First-principles data

Calculations on an O atom (neighbours Ga at 1.81 Å (which has 3 O), Zn at 1.99 Å (4 O), In at 2.10 Å (6 O); 2.8 Å from the defect) at an O vacancy (charge +1; the missing O was bonded to 2 Ga and 1 Zn; nearest metals Ga at 1.5 Å, Ga at 1.8 Å, Zn at 2.0 Å, In at 3.2 Å and Zn at 3.2 Å) in amorphous indium gallium zinc oxide with an atomic ratio of In:Ga:Zn = 1:1:2 with LAK on r2SCAN geometries (remark: a learned potential made the glass; the structure isn't a minimum in HSE06; this form is never the stable one in HSE06) yield a net s spin on the atom (in its PAW sphere) of 0.003 electrons and a net p spin on the atom (in its PAW sphere) of 0.058 electrons.
Calculations on an O atom (neighbours In at 2.06 Å (which has 4 O), In at 2.14 Å (5 O), In at 2.30 Å (6 O), In at 2.41 Å (6 O); 2.82 Å from the defect) at an O vacancy (charge +1; the missing O was bonded to 3 In; nearest metals In at 2.1 Å, In at 2.3 Å, In at 2.4 Å, In at 2.8 Å and Ga at 3.7 Å) in amorphous In-Ga mixed oxide with a molar In-to-Ga ratio of 3:1 with LAK on r2SCAN geometries (remark: a learned potential made the glass; it may ionize in a larger cell; this form is never the stable one in HSE06) yield a net s spin on the atom (in its PAW sphere) of 0.008 electrons and a net p spin on the atom (in its PAW sphere) of 0.062 electrons.
With HSE06 on r2SCAN geometries, we obtain for a Ga atom (neighbours O at 1.84, 1.87 and 1.96 Å; nearest metal Ga at 3.03 Å; 1.75 Å from the defect) with the most spin in its sphere at an O vacancy (charge +1; the missing O was bonded to 2 Ga and 1 Zn; nearest metals Ga at 1.8 Å, Zn at 2.1 Å, Ga at 2.7 Å, Zn at 3.1 Å and Zn at 3.6 Å) in low-density non-crystalline InGaZnO4 (mass density 5.24 g/cm³) (remark: a learned potential made the glass; this form is never the stable one in HSE06) a net s spin on the atom (in its PAW sphere) of 0.145 electrons, a net p spin on the atom (in its PAW sphere) of 0.124 electrons and a net d spin on the atom (in its PAW sphere) of 0.005 electrons.
Calculations on an O atom (neighbours Zn at 1.96 Å (which has 4 O), In at 2.04 Å (5 O), In at 2.14 Å (5 O); 3.66 Å from the defect) at an O vacancy holding two H (charge +1; as two H on metals; the missing O was bonded to 2 In and 1 Zn; nearest metals Zn at 1.8 Å, In at 2.1 Å, In at 2.2 Å, In at 3.2 Å and In at 3.4 Å) in amorphous In-Zn mixed oxide with a molar In-to-Zn ratio of 1:1 with DFT (r2SCAN) (remark: a learned potential made the glass; the structure isn't a minimum in HSE06; this form is never the stable one in HSE06) yield a net s spin on the atom (in its PAW sphere) of 0.001 electrons and a net p spin on the atom (in its PAW sphere) of 0.053 electrons.
Calculations on an H atom (neighbours Ga at 1.69 Å (which has 4 O), Ga at 1.93 Å (3 O), Ga at 2.06 Å (3 O); nearest O at 2.42 and 2.46 Å) at an O vacancy holding one H (charge 0; as H on metal; the missing O was bonded to 3 Ga; nearest metals Ga at 1.6 Å, Ga at 1.8 Å, Ga at 2.0 Å, Ga at 3.2 Å and Ga at 3.4 Å) in amorphous Ga2O3 (a-Ga2O3) with DFT (r2SCAN) (remark: a learned potential made the glass; this form is never the stable one in HSE06) yield a net s spin on the atom (in its PAW sphere) of 0.037 electrons.
With LAK on r2SCAN geometries, we obtain for a Ga atom (neighbours O at 1.84, 1.86 and 1.86 Å; nearest metal Ga at 2.61 Å; 3.25 Å from the defect) with the most spin in its sphere at an O vacancy holding one H (charge 0; as H on metal; the missing O was bonded to 1 Ga and 3 Zn; nearest metals Zn at 1.5 Å, Ga at 2.1 Å, Zn at 2.6 Å, Zn at 3.1 Å and Ga at 3.2 Å) in amorphous indium gallium zinc oxide with an atomic ratio of In:Ga:Zn = 1:3:6 (remark: a learned potential made the glass; this form is never the stable one in HSE06) a net s spin on the atom (in its PAW sphere) of 0.056 electrons, a net p spin on the atom (in its PAW sphere) of 0.095 electrons and a net d spin on the atom (in its PAW sphere) of 0.014 electrons.
Calculations on a Ga atom (neighbours O at 1.84, 1.91, 1.91 and 1.92 Å; nearest metal In at 3.06 Å; 4.52 Å from the defect) at an O vacancy (charge +1; the missing O was bonded to 1 In, 1 Ga and 1 Zn; nearest metals In at 1.9 Å, Zn at 2.0 Å, Ga at 2.7 Å, Zn at 3.4 Å and Ga at 3.5 Å) in amorphous indium gallium zinc oxide with an atomic ratio of In:Ga:Zn = 1:2:1 with HSE06 on r2SCAN geometries (remark: a learned potential made the glass; it may ionize in a larger cell; this form is never the stable one in HSE06) yield a net s spin on the atom (in its PAW sphere) of 0.003 electrons, a net p spin on the atom (in its PAW sphere) of 0.001 electrons and a net d spin on the atom (in its PAW sphere) of 0.001 electrons.
With DFT (r2SCAN), we obtain for a Ga atom (neighbours O at 1.83, 1.85 and 1.86 Å; nearest metal Ga at 3.02 Å; 1.81 Å from the defect) at an O vacancy (charge +1; the missing O was bonded to 2 Ga and 1 Zn; nearest metals Ga at 1.8 Å, Ga at 1.9 Å, Zn at 2.7 Å, Ga at 3.5 Å and Zn at 3.6 Å) in amorphous indium gallium zinc oxide with an atomic ratio of In:Ga:Zn = 1:3:2 (remark: a learned potential made the glass; this form is never the stable one in HSE06) a net s spin on the atom (in its PAW sphere) of 0.044 electrons, a net p spin on the atom (in its PAW sphere) of 0.075 electrons and a net d spin on the atom (in its PAW sphere) of 0.012 electrons.
Calculations on a Ga atom (neighbours O at 1.81, 1.82 and 1.91 Å; nearest metal Ga at 3.18 Å; 1.68 Å from the defect) with the most spin in its sphere at an O vacancy (charge +1; the missing O was bonded to 2 In and 1 Ga; nearest metals Ga at 1.7 Å, In at 2.0 Å, In at 2.3 Å, Ga at 3.4 Å and Ga at 3.4 Å) in amorphous In-Ga mixed oxide with a molar In-to-Ga ratio of 1:2 with HSE06 on r2SCAN geometries (remark: a learned potential made the glass; this form is never the stable one in HSE06) yield a net s spin on the atom (in its PAW sphere) of 0.069 electrons, a net p spin on the atom (in its PAW sphere) of 0.088 electrons and a net d spin on the atom (in its PAW sphere) of 0.011 electrons.
With LAK on r2SCAN geometries, we obtain for an O atom (neighbours Ga at 1.86 Å (which has 4 O), In at 2.13 Å (4 O), In at 2.44 Å (6 O), In at 2.44 Å (6 O); 2.93 Å from the defect) at an O vacancy (charge +1; the missing O was bonded to 3 In and 1 Ga; nearest metals In at 1.9 Å, In at 2.3 Å, In at 2.5 Å, Ga at 2.8 Å and In at 3.8 Å) in amorphous indium gallium zinc oxide with an atomic ratio of In:Ga:Zn = 3:2:1 (remark: a learned potential made the glass; it may ionize in a larger cell; this form is never the stable one in HSE06) a net s spin on the atom (in its PAW sphere) of 0.006 electrons and a net p spin on the atom (in its PAW sphere) of 0.062 electrons.
Calculations on an O atom (neighbours Ga at 1.84 Å (which has 4 O), Ga at 1.88 Å (3 O), Ga at 1.93 Å (5 O); 2.98 Å from the defect) at an O vacancy (charge +1; the missing O was bonded to 3 Ga; nearest metals Ga at 1.7 Å, Ga at 1.8 Å, Ga at 2.3 Å, Ga at 3.4 Å and Ga at 3.4 Å) in amorphous Ga-Zn mixed oxide with a molar Ga-to-Zn ratio of 5:1 with LAK on r2SCAN geometries (remark: a learned potential made the glass; this form is never the stable one in HSE06) yield a net s spin on the atom (in its PAW sphere) of 0.008 electrons and a net p spin on the atom (in its PAW sphere) of 0.058 electrons.
With DFT (r2SCAN), we obtain for an O atom (neighbours Ga at 1.85 Å (which has 4 O), Ga at 1.93 Å (5 O), Ga at 1.99 Å (5 O); 1.76 Å from the defect) at an O vacancy (charge +1; the missing O was bonded to 3 Ga; nearest metals Ga at 1.5 Å, Ga at 2.4 Å, Ga at 2.7 Å, Ga at 2.8 Å and Ga at 3.1 Å) in amorphous In-Ga mixed oxide with a molar In-to-Ga ratio of 1:5 (remark: a learned potential made the glass; it may ionize in a larger cell; this form is never the stable one in HSE06) a net s spin on the atom (in its PAW sphere) of 0.007 electrons and a net p spin on the atom (in its PAW sphere) of 0.030 electrons.
Calculations on an O atom (neighbours Zn at 1.96 Å (which has 4 O), Zn at 2.13 Å (4 O), In at 2.17 Å (5 O), In at 2.30 Å (4 O); 2.91 Å from the defect) at an O vacancy holding one H (charge 0; as H on metal; the missing O was bonded to 2 In and 2 Zn; nearest metals In at 1.8 Å, In at 2.0 Å, In at 2.5 Å, Zn at 2.5 Å and Zn at 2.8 Å) in amorphous indium gallium zinc oxide with an atomic ratio of In:Ga:Zn = 5:1:6 with HSE06 on r2SCAN geometries (remark: a learned potential made the glass; it may ionize in a larger cell; this form is never the stable one in HSE06) yield a net s spin on the atom (in its PAW sphere) of 0.008 electrons and a net p spin on the atom (in its PAW sphere) of 0.049 electrons.
Calculations on an O atom (neighbours Zn at 1.94 Å (which has 4 O), Zn at 1.99 Å (4 O), Zn at 2.02 Å (4 O), Zn at 2.06 Å (5 O); 2.35 Å from the defect) at interstitial H (charge 0; as H on metal; nearest metals Zn at 1.7 Å, Zn at 1.8 Å, Zn at 1.9 Å, Zn at 2.8 Å and Zn at 3.5 Å) in amorphous Ga-Zn oxide (Ga:Zn = 1:2) with DFT (r2SCAN) (remark: a learned potential made the glass; the structure isn't a minimum in HSE06; this form is never the stable one in HSE06) yield a net s spin on the atom (in its PAW sphere) of 0.006 electrons and a net p spin on the atom (in its PAW sphere) of 0.126 electrons.
Calculations on an In atom (neighbours O at 2.09, 2.11, 2.13 and 2.13 Å; nearest metal Ga at 3.39 Å; 2.12 Å from the defect) at an O vacancy (charge +1; the missing O was bonded to 3 In; nearest metals In at 2.1 Å, In at 2.1 Å, In at 2.1 Å, Ga at 3.5 Å and In at 3.8 Å) in amorphous indium gallium zinc oxide with an atomic ratio of In:Ga:Zn = 3:1:1 with HSE06 on r2SCAN geometries (remark: a learned potential made the glass; this form is never the stable one in HSE06) yield a net s spin on the atom (in its PAW sphere) of 0.020 electrons, a net p spin on the atom (in its PAW sphere) of 0.018 electrons and a net d spin on the atom (in its PAW sphere) of 0.008 electrons.
With HSE06 on r2SCAN geometries, we obtain for a Zn atom (neighbours O at 1.84, 1.91 and 2.05 Å; nearest metal Zn at 2.87 Å; 2.02 Å from the defect) at an O vacancy (charge +1; the missing O was bonded to 2 Ga and 2 Zn; nearest metals Ga at 1.7 Å, Zn at 2.0 Å, Ga at 2.5 Å, Zn at 2.7 Å and Zn at 2.9 Å) in amorphous Ga-Zn mixed oxide with a molar Ga-to-Zn ratio of 1:1 (remark: a learned potential made the glass; this form is never the stable one in HSE06) a net s spin on the atom (in its PAW sphere) of 0.015 electrons, a net p spin on the atom (in its PAW sphere) of 0.029 electrons and a net d spin on the atom (in its PAW sphere) of 0.012 electrons.
Calculations on an O atom (neighbours Ga at 1.86 Å (which has 3 O), Zn at 2.12 Å (5 O), In at 2.20 Å (5 O), In at 2.20 Å (6 O); 2.69 Å from the defect) at an O vacancy (charge +1; the missing O was bonded to 2 Ga and 1 Zn; nearest metals Ga at 1.6 Å, Ga at 1.9 Å, Zn at 2.1 Å, Zn at 3.0 Å and In at 3.2 Å) in amorphous indium gallium zinc oxide with an atomic ratio of In:Ga:Zn = 2:1:2 with DFT (r2SCAN) (remark: a learned potential made the glass; this form is never the stable one in HSE06) yield a net s spin on the atom (in its PAW sphere) of 0.005 electrons and a net p spin on the atom (in its PAW sphere) of 0.043 electrons.
Calculations on an In atom (neighbours O at 2.15, 2.16, 2.18, 2.20, 2.22 and 2.27 Å; nearest metal In at 3.04 Å; 5.94 Å from the defect) at an O vacancy holding one H (charge 0; as H on metal; the missing O was bonded to 3 In and 1 Zn; nearest metals Zn at 2.1 Å, In at 2.1 Å, In at 2.2 Å, In at 2.4 Å and In at 3.4 Å) in amorphous In-Zn mixed oxide with a molar In-to-Zn ratio of 5:1 with HSE06 on r2SCAN geometries (remark: a learned potential made the glass; it may ionize in a larger cell; this form is never the stable one in HSE06) yield a net s spin on the atom (in its PAW sphere) of 0.002 electrons, a net p spin on the atom (in its PAW sphere) of 0.000 electrons and a net d spin on the atom (in its PAW sphere) of 0.000 electrons.
Calculations on a Ga atom (neighbours O at 1.80, 1.81 and 1.84 Å; nearest metal Zn at 3.02 Å; 2.02 Å from the defect) at an O vacancy (charge +1; the missing O was bonded to 1 In, 1 Ga and 2 Zn; nearest metals Ga at 2.0 Å, Zn at 2.1 Å, Zn at 2.3 Å, In at 2.6 Å and Ga at 3.3 Å) in amorphous indium gallium zinc oxide with an atomic ratio of In:Ga:Zn = 3:1:2 with DFT (r2SCAN) (remark: a learned potential made the glass; this form is never the stable one in HSE06) yield a net s spin on the atom (in its PAW sphere) of 0.029 electrons, a net p spin on the atom (in its PAW sphere) of 0.045 electrons and a net d spin on the atom (in its PAW sphere) of 0.011 electrons.
Calculations on an O atom (neighbours Zn at 1.94 Å (which has 4 O), Zn at 1.95 Å (4 O), In at 2.10 Å (5 O), In at 2.38 Å (6 O); 2.38 Å from the defect) at interstitial H (charge 0; as H on metal; nearest metals Zn at 2.0 Å, In at 2.2 Å, Zn at 2.6 Å, In at 2.8 Å and In at 3.1 Å) in amorphous indium gallium zinc oxide with an atomic ratio of In:Ga:Zn = 4:1:1 with LAK on r2SCAN geometries (remark: a learned potential made the glass; the structure isn't a minimum in HSE06; this form is never the stable one in HSE06) yield a net s spin on the atom (in its PAW sphere) of 0.003 electrons and a net p spin on the atom (in its PAW sphere) of 0.105 electrons.
Calculations on an In atom (neighbours O at 2.05, 2.05, 2.08 and 2.25 Å; nearest metal Ga at 3.03 Å; 1.97 Å from the defect) with the most spin in its sphere at an O vacancy (charge +1; the missing O was bonded to 3 In; nearest metals In at 2.0 Å, In at 2.0 Å, In at 2.4 Å, Ga at 3.2 Å and In at 3.5 Å) in amorphous In-Ga mixed oxide with a molar In-to-Ga ratio of 1:1 with LAK on r2SCAN geometries (remark: a learned potential made the glass; this form is never the stable one in HSE06) yield a net s spin on the atom (in its PAW sphere) of 0.068 electrons, a net p spin on the atom (in its PAW sphere) of 0.057 electrons and a net d spin on the atom (in its PAW sphere) of 0.010 electrons.
With LAK on r2SCAN geometries, we obtain for an O atom (neighbours Ga at 1.87 Å (which has 4 O), Zn at 1.90 Å (3 O), Zn at 2.01 Å (5 O), Zn at 2.20 Å (5 O); 3.04 Å from the defect) at an O vacancy (charge +1; the missing O was bonded to 4 Zn; nearest metals Zn at 1.8 Å, Zn at 1.9 Å, Zn at 2.0 Å, Zn at 2.4 Å and Zn at 3.1 Å) in amorphous Ga-Zn oxide (Ga:Zn = 1:5) (remark: a learned potential made the glass; this form is never the stable one in HSE06) a net s spin on the atom (in its PAW sphere) of 0.004 electrons and a net p spin on the atom (in its PAW sphere) of 0.053 electrons.
Calculations on an H atom (no metal; nearest O at 2.39 and 2.41 Å; H at 0.748 Å) at an O vacancy holding two H (charge +1; as H2; the missing O was bonded to 1 In, 2 Ga and 1 Zn; nearest metals Ga at 2.1 Å, Ga at 2.3 Å, In at 2.4 Å, Zn at 2.8 Å and Ga at 3.4 Å) in amorphous indium gallium zinc oxide with an atomic ratio of In:Ga:Zn = 2:3:1 with DFT (r2SCAN) (remark: a learned potential made the glass; this form is never the stable one in HSE06) yield a net s spin on the atom (in its PAW sphere) of 0.004 electrons.
With DFT (r2SCAN), we obtain for a Ga atom (neighbours O at 1.82, 1.86 and 1.87 Å; nearest metal Ga at 2.80 Å; 1.78 Å from the defect) at an O vacancy holding one H (charge 0; as H on metal; the missing O was bonded to 2 Ga and 1 Zn; nearest metals Ga at 1.6 Å, Ga at 1.8 Å, Zn at 2.1 Å, Ga at 3.2 Å and Ga at 3.3 Å) in amorphous Ga-Zn mixed oxide with a molar Ga-to-Zn ratio of 2:1 (remark: a learned potential made the glass; this form is never the stable one in HSE06) a net s spin on the atom (in its PAW sphere) of 0.043 electrons, a net p spin on the atom (in its PAW sphere) of 0.069 electrons and a net d spin on the atom (in its PAW sphere) of 0.017 electrons.